First-principles data

[hybrid DFT (HSE06)] Cs2RuF2IBr3 in Fmm2 (remark: doubtful: the cell and its end members may not have kept one structure): mixing energy relative to Cs2RuF2Br4 and Cs2RuF2I4 in the I4/mmm structure = 4.220 meV atom⁻¹
[hybrid DFT (HSE06)] AlZrTaO6 in P42nm, (100) surface, thickness t = 7.0 Å: surface energy = 1.25 J m-2
[DD-RSH-CAM] Rb2PoBr6 in Fm-3m, In replacing Po, on 1 of 4 sublattice sites (remark: doubtful): net spin magnetization integrated over the cell = 1 μB
[hybrid DFT (HSE06)] InAl2P2As in I-4m2, (100) surface, 4.0 Å film: mean nearest-neighbour (NN) spacing = 2.350 angstrom, distance between the top and bottom atomic planes of the slab = 3.832 angstrom, shortest interatomic distance d_min = 2.291 angstrom
[DFT (r2SCAN)] PdNi6 in I4/mmm, Co substituting for Ni (site 2 of 3), 1 in 30: energy of substitution = -0.11 eV
[DFT (r2SCAN)] Rb3KNa2Bi2 in P3m1, neutral Bi vacancy (site 2 of 2), 32-atom cell, from the pure elements (remark: doubtful): formation energy = 3.01 eV
[DFT (r2SCAN)] YSc2Hf3N6 in C2/m, (010) surface, thickness t = 4.8 Å: computed E_g = 0.00 eV
[DFT (r2SCAN)] PtNiAl2 in I-4m2, neutral Ni vacancy, 36-atom cell: electronic density of states near the Fermi level (within about 0.4 eV) = 0.255 states/eV per atom
[DFT (r2SCAN)] BaFeO6I in P312, (11-20) surface, 5.2 Å film (remark: not the ground state): mean nearest-neighbour (NN) spacing = 1.872 angstrom, distance between the top and bottom atomic planes of the slab = 4.332 angstrom, shortest interatomic distance d_min = 1.656 angstrom
[DFT (r2SCAN)] Pb5SSe2Te2 in I4mm, (110) surface, thickness t = 8.8 Å: electron affinity χ = 3.64 eV
[TM] Y2Pd2Cu3 in C2/m: electronic density of states near the Fermi level (within about 0.2 eV) = 0.505 states/eV per atom
[DFT-PBEsol] Al8Si in I4/mmm, (101) surface, thickness t = 7.2 Å: surface energy = 1.11 J m-2
[DFT-PBEsol] Cu2RhSe4 in P2/m, (001) surface, thickness t = 17.1 Å: surface energy = 0.56 J m-2
[DFT (LDA)] AlPSiS in P3m1, nanosheet, 2 monolayers (remark: doubtful): ionization energy = 6.34 eV
[r2SCAN+D3(BJ)] Y2O2BrI in P4mm, Te substituting for Br, 1 in 4: energy of substitution = 2.98 eV
[rVV10] Pu2Pt2In in P4/mbm, Sn replacing In, on 1 of 6 sublattice sites (remark: not the ground state): electronic density of states near the Fermi level (within about 0.4 eV) = 2.421 states/eV per atom, near-E_F spin polarization = 76.27 %, net spin magnetization integrated over the cell = 62.86 μB, maximum site-projected spin moment = 4.823 μB
[DFT-PBEsol] Ag2IrF6 in P-31m (remark: doubtful: the cell is unstable against strain in DFT): C11 = 63.33 GPa, C12 = 52.81 GPa, C13 = 61.90 GPa, C33 = 79.30 GPa, C44 = -13.70 GPa
[DFT-PBEsol] Fe2Ir3 in R-3m, (0001) surface, thickness t = 10.6 Å: WF = 5.40 eV
[hybrid DFT (HSE06)] Ag4TeO5 in I4/m, (001) surface, thickness t = 7.8 Å (remark: doubtful: it includes the strain energy of another functional's geometry): surface energy = 0.50 J m-2
[HSE12s] MgCoB in P4/nmm, neutral Co vacancy defect, supercell of 24 atoms: electronic density of states near the Fermi level (within about 0.4 eV) = 0.214 states/eV per atom
[DFT (r2SCAN)] Co3PdNi2 in P-6m2, (11-20) surface, thickness t = 6.3 Å: mean nearest-neighbour (NN) spacing = 2.407 angstrom, distance between the top and bottom atomic planes of the slab = 5.714 angstrom, shortest interatomic distance d_min = 2.341 angstrom
[DFT-PBEsol] NbMo2Ir in Ama2: electronic density of states near the Fermi level (within about 0.4 eV) = 1.020 states/eV per atom
[DFT-PBEsol] TiTa2Ru4Al in R-3m, (11-20) surface, 6.5 Å film: WF = 4.74 eV
[rev-vdW-DF2] CoAg in P3m1, (11-20) surface, thickness t = 8.1 Å (remark: doubtful: it includes the strain energy of another functional's geometry): surface energy = 1.41 J m-2